silicon disulfide (SiS2) [I41/acd], (112) surface plane | r2SCAN meta-GGA | surface energy: 0.6 J/m2
LiFe2Ir4Ga [I41/amd], (102) surface | r2SCAN meta-GGA | surface energy: 2.4 J/m2
(010)-oriented HfZr2Cl6 surface [Cm] | r2SCAN+rVV10 | surface energy: 1.1 J/m2
(210)-oriented Ru9Zn6GeSb8 surface [Fm-3m] | r2SCAN+rVV10 | surface energy: 1.9 J/m2
Ba4Nb9O16 [I4/mmm], (001) surface | r2SCAN meta-GGA | surface energy: 0.6 J/m2
Co2NbGa [Fm-3m], (211) surface | r2SCAN meta-GGA | surface energy: 2.7 J/m2
Ag2GaO3 [P63/mcm], (11-20) surface | r2SCAN meta-GGA | surface energy: 0.6 J/m2
(02-21)-oriented Hf2IrPdSnAs surface [R3m] | r2SCAN meta-GGA (remark: may be polar) | surface energy: 1.9 J/m2